Computed values

At the PBEsol level, the Cd_Ta defect in A15 SnTa3 (1 in 24) shows a density of states within about 0.4 eV of the Fermi level of 0.798 states/eV per atom.
According to PBEsol, an In2AuNi(11-20) slab in No. 164 (6.2 Å film) has a work function of 4.33 eV.
According to PBEsol, Zn2CaCs2Se3S in No. 8 (remark: doubtful) has a hole mass (harmonic mean over directions) of 0.608 m_e.
At the r2SCAN level, the La_Sc defect in Ga3RhSc3Si2 in No. 157 (1 in 9) shows a substitution energy of 0.96 eV.
According to vdW-DF2, the neutral V_Pd defect in CuPdRbF5 in No. 74 (32-atom cell, from the pure elements) (remark: doubtful: it includes the strain energy of another functional's geometry) has a defect formation energy of 2.28 eV.
At the PET-OMat-S (machine-learned potential) level, the P_S defect in Cu2CaGeS4 in No. 121 (1 in 16) shows a substitution energy of 1.20 eV.
Experimentally, undoped BaTiO3 (tetragonal, P4mm) has a band gap of 3.3 eV. According to HSE06, the S_O defect (next to 1 Ti) in tetragonal barium titanate (16.7% S) (remark: doubtful: the cell's symmetry or starting geometry may have kept it from a lower structure) has a calculated widest gap near the Fermi level of 1.361 eV and a calculated gap between filled and empty levels of 1.361 eV.
At the r²SCAN+D3(BJ)-ATM level, a ZnSr2GeN(010) slab in No. 11 (7.5 Å film) shows a surface energy of 1.11 J/m².
According to LDA, the Li_Sb defect in famatinite Cu3SbS4 (1 in 4) has a density of states within about 0.4 eV of the Fermi level of 0.483 states/eV per atom.
According to HSE06, a CuKSe(11-20) slab in No. 194 (8.2 Å film) has a mean distance to the nearest neighbour of 2.584 Å, a distance between the film's outermost nuclei of 6.739 Å and a shortest distance between two atoms of 2.257 Å.
According to r²SCAN+D3(BJ)-ATM, the C_N defect (site 1 of 3) in Nb2HfN3 in No. 187 (1 in 24) has a density of states within about 0.4 eV of the Fermi level of 0.277 states/eV per atom.
According to r2SCAN, ZnHg4Cd2Te7 in No. 8 has a lattice constant a of 7.960 Å, a lattice constant b of 4.595 Å and a lattice constant c of 26.48 Å.
According to PBEsol, YSc3Al2N6 in Cm has a volume of 10.8 Å³ per atom.
At the r2SCAN level, an Al2AgZr2(100) slab in No. 127 (13.2 Å film) shows a mean distance to the nearest neighbour of 2.689 Å, a distance between the film's outermost nuclei of 12.20 Å and a shortest distance between two atoms of 2.559 Å.
According to r2SCAN, HgIn4SeTe2 in No. 10 has a density of states within about 0.4 eV of the Fermi level of 0.353 states/eV per atom.
According to HSE06, the neutral Li_i defect in Ge2Si in No. 164 (24-atom cell) has a calculated widest gap near the Fermi level of 0.938 eV and a calculated gap between filled and empty levels of 0.000 eV.
According to r2SCAN, Nb substituting for Ta in Ta3Zn2N in P4132 (1 in 12) has a substitution energy of -0.14 eV.
At the PBEsol level, the (110) surface of Hf3Ru2Pd in P4/mmm (9.0 Å film) shows a work function of 4.28 eV.
According to PBEsol, an AgCoHf4(110) slab in No. 123 (8.9 Å film) has a density of states within about 0.2 eV of the Fermi level of 0.867 states/eV per atom and a largest spin moment on one atom of 0.000 μB.
According to r2SCAN, La2Ir2Cu in C2/m has a lattice constant a of 9.555 Å, a lattice constant b of 5.817 Å and a lattice constant c of 4.312 Å.
At the LDA level, an AgLaSrSe3(100) slab in No. 11 (22.9 Å film) (remark: doubtful: it includes the strain energy of another functional's geometry) shows a surface energy of 0.81 J/m².
According to HSE06, a Nb3TaO8(001) slab in No. 71 (3.5 Å film) has a density of states within about 0.2 eV of the Fermi level of 0.296 states/eV per atom.
At the PBEsol level, Au2Zn2Al in P2/c shows a density of states within about 0.4 eV of the Fermi level of 0.280 states/eV per atom.
According to LAK, the W_Ta defect in hexagonal tantalum diboride (1 in 8) has a substitution energy of 1.93 eV.
At the HSE06+D3(BJ) level, a nanosheet of Hf2PSe2 in No. 166 (2 layers) shows a density of states within about 0.2 eV of the Fermi level of 0.244 states/eV per atom.
According to HSE06, an Al5Ni3Ru2(100) slab in No. 65 (4.1 Å film) (remark: doubtful: it includes the strain energy of another functional's geometry) has a surface energy of 2.27 J/m².
According to optB88-vdW, SnRh4Mg2Ge in No. 123 has a density of states within about 0.4 eV of the Fermi level of 0.468 states/eV per atom.
At the r2SCAN level, the Pb_Ti defect in L12 Co3Ti (1 in 8) (remark: doubtful) shows a density of states within about 0.4 eV of the Fermi level of 0.829 states/eV per atom, a spin polarisation near the Fermi level of -75.99 %, a net spin moment of the cell of 23.17 μB and a largest spin moment on one atom of 1.344 μB.
At the PBEsol level, the neutral S_i defect in Cd6S5Se in No. 8 (24-atom cell) (remark: doubtful: it relaxed to a cell whose proportions differ from the given one's by over 8%) shows a calculated widest gap near the Fermi level of 0.708 eV and a calculated gap between filled and empty levels of 0.708 eV.
According to PBEsol, Ga7BIn4P8As4 in No. 42 has an energy of formation of -0.24 eV per atom.
According to AM05, the neutral Na_Rb defect in ZrNaRb2OF5 in No. 107 (30-atom cell, from the pure elements) has a defect formation energy of 0.70 eV.
According to PET-OMat-S (machine-learned potential), a neutral H interstitial in BeCd3S2Te2 in R3m (32-atom cell, from the pure elements) has a defect formation energy of 1.31 eV.